DFT results

rhombohedral bismuth ferrite (space group R3c, rhombohedral), -1.5% biaxial strain in the (0001) plane; PBE (remark: not the ground state); net magnetic moment μ: 0.73 μB per atom [lab value: BiFeO3 (perovskite): saturation moment per atom 0.01 μB (in a saturating field, 5 K, weak ferromagnetism of canted antiferromagnet, epitaxial film, SQUID magnetometry)]
Co4B3 (space group C2/c, monoclinic), +1.5% uniaxial strain along [010]; PBEsol; DOS near EF (about ±0.4 eV): 0.925 states/eV per atom; spin polarization near the Fermi level: -17.93 %; maximum local spin moment: 0.233 μB; elastic strain energy: 1.487 meV per atom; uniaxial stress σ (positive in tension): 4.082 GPa
MnWP2Br2 (space group P-6m2, hexagonal), on the lattice of WMoP2Br2; rev-vdW-DF2; net magnetic moment μ: 0.74 μB per atom
CoRu6Mo3 (space group P3m1, trigonal); PET-OMat-S (machine-learned potential); lowest zone-center optical phonon frequency (negative if imaginary): 20.78 1/cm
silver antimony selenide (AgSbSe2) (space group R-3m, rhombohedral); PET-OMat-S (machine-learned potential); volume per atom: 24.2 A^3/atom
boron nitride (BN) (space group P63/mmc, hexagonal), +1% biaxial strain in the (0001) plane; LDA; conduction-band effective mass: 0.49 mₑ
lead zirconate (PbZrO3) (space group P4mm, tetragonal), -2% biaxial strain in the (001) plane; PW91; hole effective mass (harmonic mean over directions): 0.542 mₑ
MoSi4C5 (space group P3m1), +2.4% uniaxial strain along [11-20]; PBEsol; volume per atom: 11.0 A^3/atom
WTaCN (space group R3m, rhombohedral); PET-MAD-S 1.6 (machine-learned potential); lowest zone-center optical phonon frequency (negative if imaginary): 135.2 1/cm
Al2PAs (space group P3m1); WC (remark: doubtful); conduction-band effective mass: 0.32 mₑ
Pb4SSeTe2 (space group P3m1); r²SCAN; calculated minimum direct band gap: 1.234 eV
AlB2N3 (space group Cmc21, orthorhombic), at 12 GPa; r²SCAN (remark: doubtful); hole effective mass (harmonic mean over directions): 1.111 mₑ